Calculated properties

tetragonal W₃MoO₁₂ (P4), ε_biax = -1% in the (100) plane / PET-OMat-S (machine-learned potential) (remark: without LO-TO splitting) / highest zone-center phonon: 1012 cm⁻¹